{"compound": "bare Ru(0001) slab", "system": "reaction Hf(MeCp)2Me2 → C14H19Hf* + H* (by C-H scission; Hf(MeCp)2Me2 = dimethylbis(methylcyclopentadienyl)hafnium) at a full inhibitor layer of (dimethylamino)trimethylsilane (bound by SiMe3(NMe2) → SiC5H14N* + ½ H2; 1.9 per nm²), less one molecule per cell,, 1.57 nm² surface unit cell, gas-phase pressure of 10 Pa", "method": "transition-state theory on optB88-vdW//r2SCAN+rVV10", "remark": "not checked against measurements; an unconfirmed saddle; other bonds change too; with estimated vibrations", "log10(k_rev/s⁻¹) at 250 °C": 7.9}
{"compound": "bare W(110) slab", "system": "reaction C11H26NSi* → C8H17* + C3H9NSi* at a full inhibitor layer of (dimethylamino)dimethyl(octyl)silane (bound by SiMe2(nOct)(NMe2) → SiC11H26N* + CH3*; 1.3 per nm²), 1.48 nm² of surface per supercell", "method": "r2SCAN+rVV10", "remark": "this method missed its lab check on layers' densities and losses; the products may lie far above their lowest places", "energy change of reaction, with the products still adsorbed [eV]": -0.14}
{"compound": "a-HfO₂ with a surface OH coverage of 6.7 per nm²", "system": "tris(methylcyclopentadienyl)yttrium adsorbed on a full inhibitor layer of (dimethylamino)trimethylsilane (bound by SiMe3(NMe2) + H* → SiC3H9* + C2H7N; 2.5 per nm²), 1.19 nm² of surface per supercell", "method": "r2SCAN+rVV10", "remark": "one patch of a glass that a learned potential made", "d_min(H_molecule–H_inhibitor) [Å]": 2.10, "height of the precursor Y atom above the topmost heavy atom of the undisturbed layer [Å]": 1.5, "Bader net charge of the adsorbate [e]": 0.00}
{"compound": "fluorine-functionalized amorphous SiO₂ at a coverage of 4.1 F/nm²", "system": "(1-ethyl-1,4-cyclohexadiene)(ethylbenzene)ruthenium adsorbed, 1.45 nm² of surface per supercell", "method": "optB88-vdW//r2SCAN+rVV10", "remark": "not checked against measurements; crowded by its periodic images; one patch of a glass that a learned potential made; the slab has a lower form", "molecular adsorption energy, E(surface + molecule) − E(surface) − E(molecule) [eV]": -1.14}
{"compound": "TiN(111) covered by a complete O layer continuing the N sublattice, with H on one third of the O atoms", "system": "reaction Ru(C6H6)(chd) → C12H13Ru* + H* (by C-H scission; Ru(C6H6)(chd) = (benzene)(1,3-cyclohexadiene)ruthenium), 0.93 nm² surface unit cell, gas-phase pressure of 10 Pa", "method": "transition-state theory on optB88-vdW//r2SCAN+rVV10", "remark": "r2SCAN+rVV10 missed its lab check on sticking probabilities; a higher saddle may lie on the way; a structure isn't fully relaxed; other bonds change too; the product can fall back, so it assumes a further step that takes 1 s; with estimated vibrations", "log10 of the net turnover frequency in s⁻¹ at 150 °C, neglecting competing reactions": -26.7, "log10 of the net turnover frequency in s⁻¹ at 250 °C, neglecting competing reactions": -24.4, "log10 of the net turnover frequency in s⁻¹ at 350 °C, neglecting competing reactions": -22.8, "log10 of the net turnover frequency in s⁻¹ at 450 °C, neglecting competing reactions": -21.7}
{"compound": "bare amorphous Al₂O₃ substrate", "system": "HfCl4 adsorbed on a full inhibitor layer of aniline (bound by aniline → C6H6N* + H*; 2.7 per nm²), less one molecule per cell,, 1.11 nm² surface unit cell, gas-phase pressure of 10 Pa", "method": "transition-state theory on HSE06-D3(BJ)//r2SCAN+rVV10", "remark": "not checked against measurements; one patch of a glass that a learned potential made; with estimated vibrations", "log10(θ) at adsorption-desorption equilibrium for the intact molecule, 250 °C, reactions ignored": 0.0}
{"compound": "amorphous WO3 with 4.1 OH per nm² (a model of tungsten's native oxide)", "system": "H2O adsorbed on a full inhibitor layer of ethanol (bound by EtOH + OH* → C2H5O* + H2O; 3.4 per nm²), 1.46 nm² cell", "method": "transition-state theory on ωB97M-V//r2SCAN+rVV10", "remark": "r2SCAN+rVV10 missed its lab check on layers' densities and losses; one patch of a glass that a learned potential made", "Arrhenius desorption activation energy of the intact molecule at 250 °C [eV]": 0.40, "log10 k_des (k_des in s⁻¹) for desorption of the intact molecule at 150 °C": 11.6, "log10 k_des (k_des in s⁻¹) for desorption of the intact molecule at 250 °C": 12.6}
{"compound": "bare Cu(111) slab", "system": "reaction C8H20NSi* → CH2* + C7H18NSi* at a full inhibitor layer of butyl(dimethylamino)dimethylsilane (bound by SiMe2(nBu)(NMe2) → SiC8H20N* + ½ H2; 1.3 per nm²), 1.48 nm² of surface per supercell", "method": "optB88-vdW//r2SCAN+rVV10", "remark": "r2SCAN+rVV10 missed its lab check on layers' densities and losses; an unconfirmed saddle; other bonds change too; the saddle may be that of another motion", "kinetic barrier [eV]": 1.57}